Calculated properties

α-quartz silica, B in an interstitial position, total magnetization (μB): 1 for q = 0, 0 for q = -1, metastable minimum for q = 0 / hybrid DFT (HSE06) (remark: one charge is never the lowest (negative U); one vibration describes it poorly; such values missed their lab check) / Huang–Rhys factor S for relaxation in charge state 0 from the geometry of charge state -1: 39 / 1D effective phonon energy ħΩ, charge 0, 0/-1 CCD: 32 meV / Huang–Rhys factor S for relaxation in charge state -1 from the geometry of charge state 0: 41 / 1D effective phonon energy ħΩ, charge -1, 0/-1 CCD: 43 meV / full width at half maximum of the emission band at 0 K for hole capture at charge -1: 0.58 eV
a-InGaZnO₄ functionalized with OH at 6.9 groups/nm², C atom (in a molecule with no bond to the surface; bonded to H, 2 C and Co; one of 5 alike) of intact adsorbed CoCp(CO)2, coverage 0.86 × 10¹⁴ cm⁻² / r²SCAN ΔSCF on r²SCAN+rVV10 geometries (remark: its lab check passed, but had no case like this; one small patch, and a learned potential made the glass; the surface is metastable, as it has a lower form) / C 1s BE (vs. E_vac of the adsorbate-free surface, one-point calibration to experiment): 290.31 eV
combined attack of HF and H₃O⁺ in water that cleaves the Zr–N bond of the oxidized zirconium nitride surface model ZrF₃-NHZr(OH)₃, explicit solvation by 3 extra waters, 1 molar etchant in preassociated form, bond from metal to entering group formed first / LC-ωPBE-D3(BJ)/SMD//B3LYP-D4 (remark: this method missed its lab check; the change with temperature is unreliable; the metal has fewer neighbors than in many solids, so may react far more easily than its film; the metal may hold too few waters; ωB97M-V's barriers on metals are below measured ones; forms with a further bridge, which can be much lower, were left out) / per-bond log10 TST rate (rate in s⁻¹) for 1 M preassociated etchant at T = 80 °C: 5.0
a-GaZnO (Ga:Zn = 5:1), O atom (bonded to 3 Ga; 3.33 Å from the defect) at interstitial H (charge -1; as H on metal; nearest metals Zn at 1.6 Å, Ga at 1.7 Å, Ga at 3.0 Å, Ga at 3.1 Å and Ga at 3.6 Å) / DFT (r2SCAN) (remark: not checked against measurements; a learned potential made the glass; usually not the lowest form at this charge; without the cell's charged background, about 0.2 eV higher per unit of positive charge; with the core hole its sign may differ) / O 1s BE shift (initial state only) vs. mean O BE of the defect-free film: 0.61 eV / initial-state O 1s core-level shift (CLS) from the same atom's binding energy in the pristine structure: 0.11 eV